DFT results

## Be2H3BO5 (space group P1, #1), two-dimensional crystal, 1 layer
LDA results
calculated band gap: 3.42 eV

## delafossite AlCuO2 (space group R-3m, #166), Ti at the Al position (Ti_Al), 1 in 16
r²SCAN results
remark: doubtful: the run may have ended in a false, metastable or unconverged electronic or spin state
substitution energy: 1.36 eV

## Pd3S (space group Cmcm, #63), Te at the S position (Te_S), 25% Te
PBEsol results
density of states within about 0.4 eV of the Fermi level: 0.593 states/eV per atom

## Nb2LaO6(110) surface (space group C2/m, #12), 7.3 Å film
r²SCAN results
ionization potential: 4.08 eV

## Ga4In2N5As (space group P3, #143), neutral vacancy on the In sublattice (V_In) (4-fold site), 36-atom cell
r²SCAN+rVV10 results
net spin moment of the cell: 3 μB
largest spin moment on one atom: 0.596 μB

## NiIr3 (space group Pmmm, #47)
r²SCAN results
density of states within about 0.4 eV of the Fermi level: 1.101 states/eV per atom

## SrAg3Ga2 (space group P6/mmm), Pb substituting for Ga, 1 in 12
r²SCAN results
lattice constant a: 5.815 Å
lattice constant c: 4.362 Å
mean distance from the doped site to its 6 nearest neighbours: 2.896 Å
change in volume per atom: 2.063 %

## AlBaBO3F2 (space group P-62c, #190), Cd at the Al position (Cd_Al), 1 in 6
r²SCAN results
lattice constant a: 4.915 Å
lattice constant c: 9.498 Å
mean distance from the doped site to its 5 nearest neighbours: 2.148 Å
change in volume per atom: 2.531 %

## Fe2CsSe3(110) surface (space group Cmcm, #63), 7.4 Å film
r²SCAN results
remark: doubtful
work function: 3.64 eV

## MnZrGe(010) surface (space group Pnma, #62), 5.6 Å film
PBEsol results
surface energy: 2.27 J/m²

## YCuSb2 (space group P4/nmm), (100) surface, 8.5 Å film
r²SCAN results
density of states within about 0.2 eV of the Fermi level: 0.441 states/eV per atom

## perovskite VKF3 (space group Pm-3m, #221), neutral vacancy on the vanadium sublattice (v_V), 40-atom cell
TM results
remark: not the ground state
net spin moment of the cell: 19 μB
largest spin moment on one atom: 2.518 μB

## Cu3RhMg4 (space group P4/mmm, #123)
PBEsol results
density of states within about 0.4 eV of the Fermi level: 0.395 states/eV per atom

## CrFe2Ni9 (space group P4/mmm), neutral Cr vacancy, 48-atom cell
r²SCAN results
mean outward shift of the defect site's first shell of neighbours: -0.045 Å
largest shift of a host atom: 0.051 Å

## HfTaC2 (space group P4/nmm), (100) surface, 9.6 Å film
HSE06 results
remark: doubtful: it includes the strain energy of another functional's geometry
surface energy: 3.71 J/m²

## AuIn2 (space group Fm-3m), Ag substituting for In, 3.12% Ag
PBEsol results
remark: doubtful
density of states within about 0.4 eV of the Fermi level: 0.365 states/eV per atom

## La2Ni4GeP3 (space group P-4m2), Si substituting for Ge, 1 in 4
HSE06 results
density of states within about 0.4 eV of the Fermi level: 0.374 states/eV per atom

## RhGdSi (space group Pnma, #62)
SevenNet-l3i5 (machine-learned potential) results
bulk modulus: 118 GPa

## Bi2SO6(001) surface (space group C2/c, #15), 15.6 Å film
HISS results
electron affinity: 2.07 eV

## Pt2Te3 (space group R-3c, #167)
rev-vdW-DF2 results
density of states within about 0.4 eV of the Fermi level: 0.486 states/eV per atom

## AuCuNiPt3Co2 (space group P-1, #2)
MACE-MPA-0 (machine-learned potential) results
transverse speed of sound in a polycrystal: 2.116 km/s
elastic Debye temperature: 294.0 K

## VO(100) surface (space group P4/nmm, #129), 7.0 Å film
r²SCAN+D3(BJ) results
calculated band gap: 0.00 eV

## Al2Zn4Sc3 (space group C2/m, #12)
PBEsol results
energy of formation: -0.43 eV per atom

## Hf4SiC2 (space group P21/m, #11), Ge at the C position (Ge_C), 1 in 8
MS-B86bl results
remark: doubtful: it includes the strain energy of another functional's geometry
substitution energy: 2.31 eV